DFT results

Within r2SCAN on r2SCAN+rVV10 geometries, a surface Sn atom (bonded to 6 O, and to Zn of the adsorbate; 2.1 Å below the adsorbate-free surface's top heavy atom) beside the adsorbed product of the step O-H* + O-ZnEt* → (O)2Zn* + C2H6 (earlier: ZnEt2 binds at O-H and loses Et as C2H6) on rutile SnO$_2$(110) hydroxylated to 4.7 terminal OH and 4.7 bridging OH per nm² (surface concentration Γ = 0.78 nm⁻²) (remark: the product may have lower forms) is found to have a Bader charge of Sn (ground state) of 2.53 e and a Bader charge of Sn (with the core hole, counting its charge) of 2.85 e.